Simulation summary

[BEEF-vdW] WFe5Al4 (101) (P4/mmm, tetragonal), 11.3 Å film (remark: doubtful: it includes the strain energy of another functional's geometry): surface formation energy = 2.5 J/m^2